First-principles data

Crystal, Symmetry, System, experimental value, Method, Remark, Result
NaMg2AlSe4, I-42m, -, -, DFT-PBEsol, without LO-TO splitting, highest Γ-point phonon frequency 360 cm⁻¹
Sc8As3PTe3, "R-3m, #166", "neutral antisite As on the Te sublattice (As_{Te}), 30 atoms/cell", -, hybrid DFT (HSE06), -, density of electronic states g(E) within roughly 0.4 eV on either side of the Fermi level 0.411 states/eV per atom
MnCoAl12, "Amm2, #38", -, -, DFT (LDA), -, density of electronic states g(E) within roughly 0.4 eV on either side of the Fermi level 0.347 states/eV per atom
GaAlPSb, P-4m2, "S substituting for P (next to 4 Al), 1 in 8", -, WC, doubtful: it includes the strain energy of another functional's geometry, ΔE_sub 0.04 eV
Mn3Co, "Fm-3m, #225", "(110) surface plane, 6.0 Å thin film", -, DFT (r2SCAN), doubtful, spin polarization near the Fermi level -28.00 %
Ca3Sn2PbHg3O6Cl6, "Cm, #8", -, -, PBEsol+D3(BJ), doubtful: it includes the strain energy of another functional's geometry, CaPbHgO2Cl2–CaSnHgO2Cl2 mixing energy (Cm endmembers as reference) -3.251 meV atom⁻¹
CdZn4O5, "I-4m2, #119", "Cu substitutional on Zn (Cu_{Zn}) (site 1 of 2), 1 in every 20 substituted", -, DFT (r2SCAN), -, calculated largest energy gap near the Fermi level 0.361 eV; calculated energy of the lowest unoccupied state relative to the highest occupied state 0.361 eV
Pd2Ni2AsP, "P4mm, #99", -, -, DFT (r2SCAN), -, calculated bandgap 0.00 eV
WO3, P4/nmm, -, WO3 (P21/c): bulk modulus = 27 GPa, DFT (r2SCAN), -, bulk modulus 177 GPa
Rb3NaRu2O8, P-3m1, -, -, r2SCAN+rVV10, -, largest on-site spin moment 0.903 Bohr magnetons
TiCoNi4Al4, "P1, #1", -, -, BEEF-vdW, -, density of electronic states g(E) within roughly 0.4 eV on either side of the Fermi level 0.565 states/eV per atom
In7AlP8, "Fmm2, #42", -, -, mBEEF, -, formation enthalpy -0.36 eV atom⁻¹
BiGaO3, "R-3, #148", "(11-20) surface plane, 10.3 Å thin film", -, optPBE-vdW, -, electron affinity (EA) 3.43 eV
SrPo, Fm-3m, "(001) surface, 6.8 Å film", -, DFT (r2SCAN), -, surface energy γ 0.29 J/m²
Li3As, "P63/mmc, #194", "(0001) surface plane, 3.9 Å thin film", -, TASK, -, calculated direct band gap 2.135 eV
Mg2Cd2ZnTe5, "I-4m2, #119", "neutral Te vacancy defect (Vac_{Te}) (next to 4 Cd), 50 atoms per supercell, pure elements as reference", -, mBEEF, doubtful: it includes the strain energy of another functional's geometry, energy of formation 2.80 eV
Mn3Fe5, "R-3m, #166", -, -, PET-OMat-S (machine-learned potential), not the ground state, single-crystal elastic constant C44 63.49 GPa; Voigt-Reuss-Hill Poisson ratio ν_VRH -0.167; polycrystalline longitudinal elastic wave velocity v_l 3.699 km/s; polycrystalline transverse sound velocity 2.797 km/s; θ_D from elastic constants 403.3 K
NaH3PNO3, P63, "Ag substituting for Na, 1 in 6", -, SevenNet-l3i5 (machine-learned potential), -, ΔE_sub 3.40 eV
MgCd2STe2, "P3m1, #156", "(11-20) surface plane, 4.4 Å thin film", -, HSEsol, -, calculated direct band gap 3.127 eV
In5AlAs2P2Sb2, "Pm, #6", -, -, PET-OMAD-S (machine-learned potential), -, Voigt–Reuss–Hill shear modulus 24.26 GPa; Hill Young's modulus E_H 63.11 GPa; highest Gamma-point phonon wavenumber of the calculated cell 346.0 cm⁻¹; In5AlP4Sb2–In5AlAs4Sb2 mixing energy (Pm endmembers as reference) 1.888 meV atom⁻¹; Voigt-Reuss-Hill Poisson ratio ν_VRH 0.300; empirical-model Hv 3.664 GPa
MgIrCoAl, "F-43m, #216", "(110) surface plane, 12.6 Å thin film", -, DFT-PBEsol, -, density of electronic states g(E) within roughly 0.2 eV on either side of the Fermi level 0.843 states/eV per atom; spin polarization near the Fermi level -36.03 %; largest on-site spin moment 1.088 Bohr magnetons
Sn8Ge7Si, "P1, #1", -, -, r2SCAN+SOC, -, density of electronic states g(E) within roughly 0.4 eV on either side of the Fermi level 0.097 states/eV per atom
Co2AlSi, "P4/mmm, #123", "(110) surface plane, 3.8 Å thin film", -, hybrid DFT (HSE06), -, calculated bandgap 0.00 eV
SrMo3W3S8, "P1, #1", -, -, MACE-MPA-0 (machine-learned potential), -, formation enthalpy -0.81 eV atom⁻¹